DFT-PBEsol gives In on Ga's site in wurtzite GaN [P63mc] (neutral) a d(In–N) for the 3 closest N atoms of 2.10 Å, a k_stretch(In–N) for the 3 nearest N atoms of 10.0 eV/Å², a distance between In and its 4th closest N neighbour of 2.11 Å and a spring constant along the line from indium to the 4th closest nitrogen atom of 9.1 eV/Å².